Li3Al2GaO6 in C2/m by DFT-PBEsol -> bulk modulus B 191 GPa
SnSi2CGe2 in Imm2 by PET-MAD-S 1.6 (machine-learned potential) -> bulk modulus B 92 GPa
Fe3Sn in Fm-3m by DFT-PBEsol -> bulk modulus B 172 GPa
Mg2SnSiN4 in I-4 by DFT-PBEsol -> bulk modulus B 151 GPa
GeCSi10 in Cm by PET-OMat-S (machine-learned potential) -> bulk modulus B 90 GPa
ordered Ta0.5Nb0.5Ru in P4/mmm by PET-OMat-S (machine-learned potential) -> bulk modulus B 225 GPa
ordered Na0.5Li0.5CuSe in P4mm by PET-OMAD-S (machine-learned potential) -> bulk modulus B 34 GPa
Al3P2As in Imm2 by DFT-PBE -> bulk modulus B 77 GPa